Within WC, ordered CoRuGe0.5Si0.5 [P4mm, #99] (on the lattice of Co2Ni2GeSi) is found to have a density of states within about 0.2 eV of the Fermi energy of 1.215 states/eV per atom.